Computed values

Compound  Space group  Method  Heat of formation [eV per atom]  experiment
Pb2CdO2I2  C2/m  r²SCAN+rVV10  -1.10  -
nickel tin telluride (Ni12Sn3Te2)  I-4m2  r2SCAN  -0.10  -
Th2O2NF  R3m  HSE06  -3.48  -
TaS2Br2  P-1  r²SCAN+rVV10  -0.94  -
K2H2TeO5  P-1  PBEsol  -1.37  -
copper tantalum telluride (CuTaTe2)  P21/m  r²SCAN+rVV10  -0.16  -
LaMg3  Fm-3m  r²SCAN+rVV10  -0.15  formation enthalpy = -51.7 kJ/mol (DO3)
cesium lithium gallium oxide (CsLi4GaO4)  C2  r2SCAN  -1.92  -
chalcopyrite BeSiN2  -  r2SCAN  -1.40  -
Zr2SnH3  P4/nmm  r2SCAN  -0.48  -
fluorite-type LuH2  Fm-3m  PBE  -0.66  formation enthalpy = -49.5 kcal/mol, or -0.716 eV/atom (from dissociation pressures)
potassium cadmium zinc phosphide (K2CdZnP2)  P-6m2  r2SCAN  -0.50  -
InTe2  C2/m  r²SCAN+rVV10  -0.26  -
iron palladium antimonide (FePdSb)  P4/nmm  r2SCAN  -0.15  -
Rb5GdO4  P21/m  r2SCAN  -1.78  -
magnesium copper arsenide (MgCu4As2)  R-3m  r2SCAN  -0.13  -